monoclinic Au8Ga2Ge (space group C2/m)
functional: r²SCAN
interband imaginary permittivity ε″ at 3 eV: 8.7
interband imaginary permittivity ε″ at 5 eV: 5.4